Computed values

## Ba,Mo co-doped antipolar orthorhombic Pbca HfO2 with 3.12% Ba and 3.12% Mo on the cation sites, no applied stress, one SQS realization with cell contents Hf30BaMoO64
r²SCAN+rVV10 results
effective coordination number of barium: 7.0
average bond length of Ba: 2.497 Å
effective coordination number of hafnium: 6.7
average bond length of Hf: 2.134 Å
effective coordination number of molybdenum: 6.3
average bond length of Mo: 1.973 Å

## complexation of aqueous Ru(OH)4(H2O)2 by C6H8O7 to form Ru(C6H5O7)(OH)(H2O)2 plus 3 H2O, ligand, in any protonation state: citrate
PBE0-D3(BJ)/SMD//B3LYP-D4 with no outer waters results
remark: not checked against measurements, and ωB97M-V/SMD's mean absolute error on binding constants is 9.3 log units
decadic logarithm of K_eq at 25 °C: 16.7

## La,V co-doped antipolar orthorhombic Pbca ZrO2 with 3.12% La and 3.12% V on the cation sites, no applied stress, one SQS realization with cell contents Zr30LaVO64
DFT (LDA) results
remark: not checked against measurements
shortest pseudocubic lattice parameter: 4.995 Å
median of the three pseudocubic lattice parameters: 5.039 Å
maximum pseudocubic lattice parameter: 5.213 Å

## gaseous ZnEt(NEtMe), name: ethyl(ethylmethylamido)zinc
binary-encounter-Bethe (BEB) theory on G0W0 levels//ωB97X-D3(BJ) results
remark: this method missed its lab check
peak total electron-impact ionisation cross-section: 20.5 Å²

## 4H-silicon carbide, Fe on the Si site, at the h site of Si, total magnetic moment 5 μ_B for q = -1 and 4 μ_B for q = -2
DFT-r2SCAN results
remark: one charge would lose its carrier to a band; such energies were too low in their lab check
optical ionization energy (vertical) for electron detrapping from charge -2: 0.20 eV
E_em^vert (h⁺ capture, initial q = -2): 2.40 eV

## melt-quenched amorphous InGaZnO4 (quench rate 3 K/ps), Zn atom (bonded to 4 O; 3.73 Å from the defect) at an O vacancy with one H 4.4 Å away (charge +1; as H on metal; the missing O was bonded to 2 Ga and 1 Zn; the metals nearest to the vacant site are Ga at 1.8 Å, Ga at 2.0 Å, Zn at 2.7 Å, Zn at 2.9 Å and Zn at 3.2 Å)
DFT-r2SCAN results
remark: such values missed their lab check; a learned potential made the glass
⁶⁷Zn NMR quadrupolar coupling parameter C_Q: -21.9 MHz
asymmetry parameter of the nuclear quadrupole interaction: 0.23

## inverse spinel zinc orthostannate (space group P4122), Ba on the Sn site
DFT-HSE06 results
remark: the carriers may be the host's own; a charge may not be stable; the host's gap may be too narrow
transition level ε(3+/+) measured from the VBM: 0.67 eV
transition level ε(3+/+) measured down from the CBM: 2.64 eV

## CH2CH2I adsorbed on Ru(0001) precovered with 4.9 C2H5 per nm², 1.02 nm² cell
rev-vdW-DF2 results
remark: an adsorbed state may be short-lived; the layer has a lower arrangement that the search missed; the search may have missed a lower arrangement of the layer
q_ads (Bader): -0.26 e
adsorbate-induced work function change: -0.09 eV
maximum harmonic vibrational wavenumber of the adsorbate: 3046 1/cm

## a single Ag adatom on monolayer MoS2 under 1.5% of biaxial tension
transition-state theory on r²SCAN+rVV10 results
remark: this method missed its lab check on barriers; only a scale, as the barrier is under 3 kT
adatom hop rate per path along the easy diffusion direction at 25 °C: 5.2e+10 s⁻¹
adatom hop rate per path along the easy diffusion direction at 100 °C: 9.2e+10 s⁻¹
adatom hop rate per path along the easy diffusion direction at 250 °C: 1.8e+11 s⁻¹
adatom hop rate per path along the easy diffusion direction at 400 °C: 2.5e+11 s⁻¹

## ordered Hf0.5Zr0.5O2 (space group Pc), native O interstitial, M_tot = 1 μ_B at q = -1, M_tot = 0 μ_B at q = -2
HISS results
remark: one charge is never the lowest (negative U); such barriers missed their lab check, and real ones can be far lower
classical electron capture barrier at charge -1 from the configuration coordinate diagram: 0.59 eV
Marcus barrier height for electron trapping at the defect with charge -1: 0.78 eV

## an extra Ti atom in hydrogenated amorphous silicon carbonitride (SiCN:H) with 39% H, mean over cells' lowest sites
DFT-r2SCAN results
remark: not checked against measurements; the glass is a bond-switching model
transition level ε(2+/+) measured from the VBM: 0.50 eV
transition level ε(+/0) measured from the VBM: 1.96 eV

## amorphous indium gallium zinc oxide with an atomic ratio of In:Ga:Zn = 1:3:6, Zn atom (bonded to 4 O; 3.62 Å from the defect) at an O vacancy (charge +2; the missing O was bonded to 1 Ga and 3 Zn; nearest metals Zn at 2.0 Å, Zn at 2.5 Å, Zn at 2.8 Å, Zn at 2.8 Å and Ga at 3.0 Å)
DFT-r2SCAN results
remark: such values missed their lab check; a learned potential made the glass; includes a lasting rearrangement of the glass
⁶⁷Zn NMR quadrupolar coupling parameter C_Q: 15.7 MHz
asymmetry parameter of the nuclear quadrupole interaction: 0.16